Simulation summary

lone sodium adatom on the graphene surface | r2SCAN+rVV10 (remark: this method missed its lab check on barriers) | minimum activation energy for surface diffusion by hopping 0.109 eV
lone K atom on free-standing trigonal-prismatic (1H) monolayer MoS2 with two O replacing the stacked S pair of one column | r2SCAN+rVV10 (remark: this method missed its lab check) | −ΔE_ads at the most stable site, relative to the free atom 2.39 eV | saddle-point energy for permeation relative to the free atom 7.09 eV | most favorable site energy measured from bulk potassium -1.47 eV | E_f of the penetration transition state (μ_K = bulk K) 8.01 eV | energy at the most stable site relative to an adatom on the pristine sheet -0.45 eV | relative energy of the pass-through transition state (zero: adatom on pristine sheet) 9.03 eV
Rh_Ta in TaSi2(10-12) (Si-terminated, site depth 4.2 Å) | r2SCAN+rVV10 on rescaled rev-vdW-DF2 geometries (remark: the same calculation in rev-vdW-DF2 missed its lab check on pure metals) | reaction energy ΔE for host + Rh(s) → Rh-substituted host + Ta(s) 1.03 eV
Al3Cu2 in P-3m1, No. 164, isolated [2-1-10] wire in vacuum, 1.06 nm in diameter,, wire stoichiometry Al15Cu10, 25 atoms in the 1D unit cell | PBEsol on rescaled r2SCAN geometries (remark: this method missed its lab check on elements' work functions; run without spin, though it may be magnetic) | Φ 4.31 eV
monoclinic ZrO2, Al_Zr–Cl_O pair, charge -1, spin 1/2, on the O site with 3 Zr at a mean 2.09 Å, about C1 symmetry, nucleus: Zr with 6 O at 2.11 to 2.29 Å and 1 Cl at 2.52 Å, with the most spin | r2SCAN on HSE06 geometries (remark: not checked against measurements) | e²qQ/h (⁹¹Zr) -20.9 MHz
β-Ga2O3 in C2/m, No. 12, Ca_Ga–Li_i pair, charge +1, spin 1/2, on the Ga site with 6 O at a mean 2.00 Å, about C1 symmetry, nucleus: Ga with 6 O at 1.94 to 2.07 Å, 2.07 Å from the atom with the most spin | r2SCAN on HSE06 geometries | nuclear quadrupole coupling constant (NQCC) of gallium-69 14.2 MHz | site spin magnetisation (Voronoi-cell integration) -0.006 electrons
elementary step HCOOH* → HCO* + OH* over Ir(211) at an (EtCp) precoverage of 1.6 per nm², slab area 1.82 × 10⁻¹⁴ cm² per cell | harmonic transition-state theory on r2SCAN+rVV10//rev-vdW-DF2 (remark: the same calculation in rev-vdW-DF2 missed its lab check on clean surfaces' barriers) | log10(k1/s⁻¹), forward step, T = 200 °C 7.8 | log10(k1/s⁻¹), forward step, T = 300 °C 8.6 | log10(k1/s⁻¹), forward step, T = 400 °C 9.2 | lg(k_rev/s⁻¹) at 300 °C, site-normalised, unit coverages 0.0
amorphous SiO2 surface with 4.1 OH groups per nm², band of the Si-O stretch of O bonded to Hf and Si (one mode per cell) at the reacting site before the step O-H* + O-Hf(OH)3* → (O)2Hf(OH)2* + H2O (earlier: HfCl4 binds at O-H and loses Cl as HCl, then H2O replaces the grafted group's Cl with OH, releasing HCl (three times)), computational cell 1.5 nm² in area | DFT-PBEsol (remark: not checked against measurements; one small patch, and a learned potential made the glass) | infrared intensity I⊥ (per cell, field perpendicular to the surface plane) 230 km/mol
oxygen interstitial (O_i) in amorphous InGaZnO4, at a site where it rests at charge 0 as a peroxide ion, with O bonded to Ga at 1.86 Å, and O bonded to Zn at 2.01 Å, In at 2.15 Å, Fermi level at the conduction band minimum, against ½O2 | DD-PBE0 (remark: a learned potential made the glass; not checked against measurements, and a related check on crystals missed; one site in one model; includes a lasting rearrangement of the glass) | formation energy at charge -2 -2.26 eV
m-HfO2, W_Hf–H_i pair, N↑ − N↓ equivalent to 2 μB at q = -1 and 1 μB at q = -2, higher-lying local minimum at q = -2 | HISS | mass-weighted structural difference ΔQ = (Σ mi ΔR_i²)^½ between charge states -1 and -2 3.73 amu^½ Å | maximum atomic displacement between charge states -1 and -2 0.32 Å
GaMe3 adsorbed on AlN(10-10), with one OH on each top Al and one H on each top N, molecularly adsorbed at 1.08 per nm² | r2SCAN+rVV10 (remark: the surface is metastable, as it has a lower form) | total Bader charge summed over the adsorbate atoms, net of nuclear charge -0.05 e | vacuum-level change caused by the adsorbate 0.57 eV
Zn2SnO4 (P4122) with Si replacing 12.5% of the Sn atoms, i.e. 1.5×10²¹ Si atoms per cm³, periodically doped with neutral impurities, r2SCAN cell parameters from before doping, excluding SOC | TASK on r2SCAN geometries (remark: the same calculation in HSE06 missed its lab check; other states lie between the host-like edges) | calculated doped-minus-undoped band gap difference using the host-like band edges 0.017 eV
splitting of the Si–Si bond of the Si model cluster SiH3-SiH3 on reaction with the HF2⁻ anion under aqueous conditions, plus 4 explicit H2O, etchant conc. 1 M, proceeding associatively | ωB97M-V/C-PCM//B3LYP-D4 (remark: this method missed its lab check; no saddle was found, so a constrained structure stands in for it) | ΔG_TS2 (Si-Si breaking, T = 25 °C, relative to the free reactants) 89.5 kJ mol⁻¹
gas-phase ion-pair formation e⁻ + CrO2(NMe2)2 → CrO2(NMe2)⁻ + NMe2⁺ (rearranged) + e⁻ | r2SCAN-D4//ωB97X-D3(BJ) (remark: not checked against measurements; the double hybrid and the other functionals disagree) | minimum energy thermochemically required for the reaction at 0 K 6.96 eV
reaction MoO2(acac)2* → MoO2(acac)* + acac* on Mo(110) precovered with 1.7 acac per nm², 1.75 nm² cell, acac: acetylacetonate | harmonic transition-state theory on rev-vdW-DF2 (remark: this method missed its lab check on clean surfaces' barriers; the layer rearranges into a higher form than its reference, and a lower one may exist; the search may have missed a lower arrangement of the layer; may be too fast, as any rise to the separated fragments isn't counted) | log10(k1/s⁻¹), forward step, T = 200 °C 1.9 | log10(k1/s⁻¹), forward step, T = 300 °C 3.8 | log10(k1/s⁻¹), forward step, T = 400 °C 5.2 | log10 γ (reaction probability per gas-phase collision with the surface, no blocking by the layer, 300 °C) 0.0
amorphous In-Zn-O with In:Zn = 2:1, O atom (bonded to 3 In and 1 Zn; 2.85 Å from the defect) at an O vacancy holding one H (charge +1; as H on metal; the missing O was bonded to 3 In and 1 Zn; nearest metals In at 2.0 Å, Zn at 2.2 Å, In at 2.2 Å, In at 2.7 Å and Zn at 3.3 Å) | HSE06 on r2SCAN geometries (remark: such values missed their lab check; a learned potential made the glass) | ¹⁷O quadrupolar coupling constant C_Q -3.80 MHz
ordered Hf0.5Zr0.5O2 in Pc, No. 7, Sc_Hf–Y_Hf pair, polar orthorhombic phase, Hf and Zr in alternate (001) planes, charge -1, spin 1/2, about C1 symmetry, nucleus: Sc with 7 O at 2.05 to 2.32 Å, part of the defect, 2.05 Å from the atom with the most spin | PBEsol on HSE06 geometries (remark: transition-metal guests' couplings missed their lab check; this charge is never the stable one) | isotropic ⁴⁵Sc hyperfine coupling constant A_iso -13.4 MHz | anisotropic hyperfine constant b of ⁴⁵Sc (A∥ = a + 2b) 0.41 MHz
originally adsorbate-free (111) facet of bixbyite In2O3 after an uptake of 6.8 HCl per nm², periodic surface cell, 1.78 nm² in area | r2SCAN+rVV10 (remark: a rebuilt layer, which a real surface needn't reach) | vacuum potential energy step change from the unmodified surface, relative to the deep-slab potential 1.59 eV
tetragonal SrTiO3 in I4/mcm, Cr on Ti's site, net spin 2 μB at charge 0 and 3 μB at charge -1 | DD-r2SCAN + one-dimensional multiphonon theory with HSE06 coupling (remark: the carrier changes its orbital on the way; depends on the cell's size; may include a distortion of the host itself; from an extrapolated curve; other routes probably dominate; such values missed their lab check badly, and real capture can be far faster) | hole capture cross section by direct multiphonon emission at 300 K for the defect in charge state -1 8.5e-16 cm²
amorphous In-Zn-O with In:Zn = 5:1, In atom (bonded to 5 O; 1.98 Å from the defect) at an O vacancy holding one H (charge +1; as H on metal; the missing O was bonded to 3 In; nearest metals In at 1.9 Å, In at 2.0 Å, In at 2.1 Å, Zn at 3.5 Å and In at 3.5 Å) | HSE06 on r2SCAN geometries (remark: such values missed their lab check, which had only other elements; a learned potential made the glass; the sign means little, as η is near 1) | ¹¹⁵In nuclear quadrupole coupling constant (C_Q) -340 MHz
hydroxylated hexagonal La2O3(0001), with 10.0 OH per nm², band of the bend of OH bonded to Hf and La (mixed with the bend of OH bonded to three La; one mode per cell) at the reacting site after the step O-H* + O-HfCl3* → (O)2HfCl2* + HCl (earlier: HfCl4 binds at O-H and loses Cl as HCl), 1.2 nm² cell | rev-vdW-DF2 (remark: not checked against measurements; one of several forms of this termination; the product may have lower forms) | infrared intensity I⊥ (per cell, field perpendicular to the surface plane) 0.2 km/mol
Al2Cu in I4/mcm, No. 140, randomly distributed substitutional W on Al sites, c = 2.9/100 per lattice site, or 4% relative to Al sites only, static ions, directional average | PBEsol + Kubo-Greenwood | residual resistivity ρ0 47.1 uOhm cm | concentration-normalised residual resistivity of the defects 16 μΩ cm per % of sites
the aqueous conversion of [Ce(C3H6NO3)(H2O)6]²⁺ (capped square antiprismatic, doublet, ligand bound by 1 alcohol OH, 1 amine N and 1 carboxyl O, protonated at coordinated alcohol O) to [Ce(C3H6NO3)(H2O)5]²⁺ (dodecahedral, doublet, ligand bound by 1 alcohol OH, 1 amine N and 1 carboxyl O, protonated at coordinated alcohol O), balanced by liquid water; ligand, in any protonation state: L-serinate | PBE0-D3(BJ)/SMD//B3LYP-D4 with no outer waters (remark: not checked against measurements) | standard Gibbs free energy change at 25 °C -1.3 kJ mol⁻¹
cassiterite (SnO2), N_O, net magnetization 1 μB (q = 0), 0 μB (q = -1) | DFT-r2SCAN (remark: this method missed its lab check) | (0/-1) CTL above the VBM 1.65 eV | (0/-1) CTL below the CBM 0.13 eV
sapphire (Al2O3), Mg_Al–Mg_Al pair, charge 0, spin 1, about Ci symmetry, nucleus: O with 4 Al at 1.87 to 2.04 Å, 2.51 Å from the atom with the most spin, mean of 2 alike | r2SCAN on HSE06 geometries (remark: the sign means little, as η is near 1) | nuclear quadrupole coupling constant of ¹⁷O -1.00 MHz
Al(CH3)2Br adsorbed on Al-terminated D023-ZrAl3(110) | rev-vdW-DF2 (remark: this method missed its lab check on binding energies; some starts fell apart, so it may be short-lived) | free energy of adsorption with harmonic vibrational contributions at 200 °C and 10 Pa -0.15 eV | free energy of adsorption with harmonic vibrational contributions at 300 °C and 10 Pa 0.13 eV | free energy of adsorption with harmonic vibrational contributions at 400 °C and 10 Pa 0.41 eV
BaF2(111), reaction Ba* + F* + C2H6(g) → Ba(C2H5)* + HF(g) at a top Ba atom (originally bonded to 7 F), 1.48 nm² cell | RPBE//r2SCAN+rVV10 (remark: not checked against measurements) | ΔE of ligand uptake 3.48 eV
diamond cubic Si in Fd-3m, interstitial Ca, charge 0, spin 1, about C3v symmetry, nucleus: Si with 4 Si at 2.36 Å, 7.07 Å from the atom with the most spin, mean of 6 alike | r2SCAN on HSE06 geometries (remark: probably depends on the cell's size; rough, as it's sensitive to the k-mesh; the isotropic part lacks core polarization) | ²⁹Si isotropic hyperfine coupling constant -10.1 MHz | axial component b of the ²⁹Si hyperfine tensor (A∥ = a + 2b) -0.10 MHz
polar Pca2₁ Hf0.5Zr0.5O2 with cation-site fractions of 3.12% Sr and 6.25% Ta, fully relaxed (zero stress), one Zr15Hf14Ta2SrO64 SQS realization, single ferroelectric domain, Voigt axes 1 ∥ long lattice vector and 3 ∥ P counted from fluorite | r2SCAN+rVV10 | clamped-ion e33 0.64 C/m² | ionic contribution to the piezoelectric coefficient e33 -2.15 C/m² | C33 (clamped-ion) 434 GPa
buckled-dimer Si0.5Ge0.5(100)p(2×2) surface without adsorbates, surface Si atom (bonded to Si and 2 Ge, and to C of the adsorbate; 0.5 Å below the adsorbate-free surface's top heavy atom) beside reacted Pt(MeCp)Me3 (split into C8H13Pt (on Ge and Si) and CH3 (on Si)), adsorbed at a surface density of 0.82 × 10¹⁴ per cm² | r2SCAN ΔSCF on r2SCAN+rVV10 geometries (remark: its lab check passed, but had no case like this; one random arrangement of the alloy; other products may be lower) | Si 2p3/2 binding energy (referenced to the vacuum level of the adsorbate-free surface, calibrated to one measured line) 104.21 eV | Si 2p3/2 binding energy shift relative to the substrate peak 0.00 eV | initial-state contribution to the Si 2p3/2 core-level shift relative to the substrate peak -0.01 eV | relaxation contribution to the Si 2p3/2 chemical shift with respect to the substrate peak 0.01 eV
α-quartz GeO2 in P3_121, No. 152, N_O–H_i pair, charge 0, C1 symmetry, local vibrational mode: the 3rd highest of 3, a bend or wag of H across its bond to N, in a phonon gap | HSE06 at r2SCAN's lattice (remark: its lab check passed, but had no case like this) | harmonic frequency ω 681 cm-1
amorphous In-Ga oxide (In:Ga = 1:5), Ga atom (bonded to 5 O; to 4 O without the defect; 2.29 Å from the defect) at interstitial H (charge -1; as a hydroxyl; nearest metals Ga at 2.3 Å, Ga at 2.7 Å, Ga at 2.7 Å, Ga at 2.7 Å and In at 2.8 Å) | HSE06 on r2SCAN geometries (remark: such values missed their lab check; a learned potential made the glass; metals trap two of the electrons, and in HSE06 such forms are almost never as stable as charge +1; includes a lasting rearrangement of the glass) | quadrupole interaction constant C_Q of the ⁷¹Ga nucleus 9.5 MHz